Simulation summary

gas-phase dissociation AlMe(OtBu)⁻ → AlMe + OtBu⁻
functional: ωB97M-V//ωB97X-D3(BJ)
remark: not checked against measurements
dissociation energy at 0 K: 2.64 eV

loss of Cl⁻ from gaseous LaCl3(C2H4)⁻ to give LaCl2(C2H4)
functional: ωB97M-V//ωB97X-D3(BJ)
remark: not checked against measurements
dissociation energy at 0 K: 3.00 eV

the gas-phase dissociation FeCl2(CO)⁺ → FeCl(CO) + Cl⁺
functional: ωB97M-V//ωB97X-D3(BJ)
remark: not checked against measurements
dissociation energy at 0 K: 7.06 eV

gas-phase dissociation SnMe3(OAc)⁺ → SnMe3⁺ + OAc
functional: ωB97M-V//ωB97X-D3(BJ)
remark: not checked against measurements
dissociation energy at 0 K: 2.18 eV

gas-phase dissociation tBu-dad⁺ → (CH3)2CNCHCHNC(CH3)3⁺ (rearranged) + CH3, parent molecule: 1,4-di-tert-butyl-1,4-diazabutadiene
functional: ωB97M-V//ωB97X-D3(BJ)
remark: not checked against measurements; the ion is at best metastable
dissociation energy at 0 K: -0.15 eV

RhCl(CO)2⁺ formation via neutral loss of CO from RhCl(CO)3⁺ in the gas phase
functional: ωB97M-V//ωB97X-D3(BJ)
remark: not checked against measurements
dissociation energy at 0 K: 1.52 eV

gas-phase dissociation Ir(acac)(CO)⁻ → Ir(CO) + acac⁻, acac: acetylacetonato
functional: ωB97M-V//ωB97X-D3(BJ)
remark: not checked against measurements
dissociation energy at 0 K: 2.37 eV

loss of H⁻ from gaseous GeH2(OH)⁻ to give GeH(OH)
functional: ωB97M-V//ωB97X-D3(BJ)
remark: not checked against measurements
dissociation energy at 0 K: 2.68 eV

the gas-phase dissociation SbF2Cl⁺ → SbFCl⁺ + F
functional: ωB97M-V//ωB97X-D3(BJ)
remark: not checked against measurements
dissociation energy at 0 K: 1.95 eV

the gas-phase dissociation Ni(C2Me2)(CO)3⁺ → Ni(CO)3 + MeC≡CMe⁺, C2Me2: 2-butyne
functional: ωB97M-V//ωB97X-D3(BJ)
remark: not checked against measurements; the double hybrid and the other functionals disagree
dissociation energy at 0 K: 3.09 eV

loss of F⁻ from gaseous SnFI2⁻ to give SnI2
functional: ωB97M-V//ωB97X-D3(BJ)
remark: not checked against measurements
dissociation energy at 0 K: 3.81 eV

loss of F⁻ from gaseous YFCl2⁻ to give YCl2
functional: ωB97M-V//ωB97X-D3(BJ)
remark: not checked against measurements
dissociation energy at 0 K: 4.75 eV

NiCl2(OH2)⁻(g, loosely bound complex) → NiCl2⁻(g) + H2O(g)
functional: ωB97M-V//ωB97X-D3(BJ)
remark: not checked against measurements
dissociation energy at 0 K: 0.37 eV

gas-phase dissociation ZrF(NMe2)⁻ → Zr(NMe2) + F⁻
functional: ωB97M-V//ωB97X-D3(BJ)
remark: not checked against measurements; a ground state's spin is unsure
dissociation energy at 0 K: 4.04 eV

IrCl⁺ formation via neutral loss of CO from IrCl(CO)⁺ in the gas phase
functional: ωB97M-V//ωB97X-D3(BJ)
remark: not checked against measurements
dissociation energy at 0 K: 2.19 eV

gas-phase dissociation SiH2(NEt2)⁻ → SiH2⁻ + NEt2
functional: ωB97M-V//ωB97X-D3(BJ)
remark: not checked against measurements
dissociation energy at 0 K: 3.00 eV

gas-phase dissociation MgH(iPr)⁻ → Mg(iPr)⁻ + H
functional: ωB97M-V//ωB97X-D3(BJ)
remark: not checked against measurements
dissociation energy at 0 K: 2.12 eV

the gas-phase dissociation P(OH)⁺ → P⁺ + OH
functional: ωB97M-V//ωB97X-D3(BJ)
remark: not checked against measurements
dissociation energy at 0 K: 5.79 eV

gas-phase dissociation SiI(NMe2)2⁻ → SiI(NMe2) + NMe2⁻
functional: ωB97M-V//ωB97X-D3(BJ)
remark: not checked against measurements
dissociation energy at 0 K: 3.56 eV

removal of one neutral bromine atom from a free, rearranged CBr3I⁺ ion to leave CBr2I⁺
functional: ωB97M-V//ωB97X-D3(BJ)
remark: not checked against measurements; the ion is at best metastable
dissociation energy at 0 K: 0.38 eV

gas-phase dissociation ZnMeCl⁻ → ZnCl + CH3⁻
functional: ωB97M-V//ωB97X-D3(BJ)
remark: not checked against measurements
dissociation energy at 0 K: 3.32 eV

the gas-phase dissociation GaMe2(OAc)⁺ → GaMe(OAc) + CH3⁺
functional: ωB97M-V//ωB97X-D3(BJ)
remark: not checked against measurements
dissociation energy at 0 K: 4.10 eV

gas-phase dissociation IrMe2⁻ → IrMe⁻ + CH3
functional: ωB97M-V//ωB97X-D3(BJ)
remark: not checked against measurements; a ground state's spin is unsure
dissociation energy at 0 K: 2.49 eV

Cl atom loss from gas-phase TiOCl2⁻ to give TiOCl⁻
functional: ωB97M-V//ωB97X-D3(BJ)
remark: not checked against measurements
dissociation energy at 0 K: 5.61 eV

gas-phase dissociation BBr3(thf)⁺ → BBr2(thf) + Br⁺, thf: tetrahydrofuran
functional: ωB97M-V//ωB97X-D3(BJ)
remark: not checked against measurements
dissociation energy at 0 K: 7.05 eV

Si(SH)4⁻(g) → Si(SH)3⁻(g) + SH(g)
functional: ωB97M-V//ωB97X-D3(BJ)
remark: not checked against measurements
dissociation energy at 0 K: 1.64 eV

Br atom loss from gas-phase MoCl2Br3⁻ to give MoCl2Br2⁻
functional: ωB97M-V//ωB97X-D3(BJ)
remark: not checked against measurements; unsure, as CCSD(T) disagrees
dissociation energy at 0 K: 2.42 eV

gas-phase fragmentation of the SeH⁻ anion to Se⁻ and atomic H
functional: ωB97M-V//ωB97X-D3(BJ)
remark: not checked against measurements
dissociation energy at 0 K: 3.28 eV

gas-phase dissociation ZnCl(O2CH)⁺ (rearranged) → ZnCl⁺ + O2CH
functional: ωB97M-V//ωB97X-D3(BJ)
remark: not checked against measurements
dissociation energy at 0 K: 2.57 eV

gas-phase dissociation AuMe(PH3)⁺ → AuMe + PH3⁺
functional: ωB97M-V//ωB97X-D3(BJ)
remark: not checked against measurements
dissociation energy at 0 K: 2.96 eV

CuCl + H2O⁺ product channel in the gas-phase dissociation of CuCl(OH2)⁺
functional: ωB97M-V//ωB97X-D3(BJ)
remark: not checked against measurements; the double hybrid and the other functionals disagree
dissociation energy at 0 K: 4.59 eV

the gas-phase dissociation AlH3(py)⁻ → AlH2(py)⁻ + H, py: pyridine
functional: ωB97M-V//ωB97X-D3(BJ)
remark: not checked against measurements; a ground state's spin is unsure; spin-contaminated
dissociation energy at 0 K: 3.71 eV